DFT results

| Formula | Case | Method | Remark | Binding energy of the Ta 4f7/2 photoemission line (zero at the Fermi level, calibrated using one measured line) [eV] | Tantalum 4f7/2 core-electron binding energy shift (ΔCEBE) from the same level in the substrate [eV] | Ta 4f7/2 initial-state shift vs. the substrate line [eV] | Final-state contribution to the Ta 4f7/2 core-level shift relative to the substrate peak [eV] |
|---|---|---|---|---|---|---|---|
| bare (110)-oriented tantalum surface | surface Ta atom (bonded to H and 10 Ta; level with the adsorbate-free surface's top heavy atom) beside reacted SiMe2(NMe2)2 (split into C4H12NSi (on Ta), C2H5N (on Ta) and H (on Ta)), surface concentration Γ = 0.81 nm⁻² | r2SCAN ΔSCF on r2SCAN+rVV10 geometries | its lab check passed, but had no case like this; other products may be lower | 21.91 | 0.35 | 0.44 | -0.09 |